How well do first-principles methods describe ScPdAuAl (F-43m)?

### Band gap
| source | value | notes |
|---|---|---|
| DFT (r2SCAN) | 0.00 eV | calculated |
| expt. | 0 eV | LiMgPdSn type, a metal, no gap |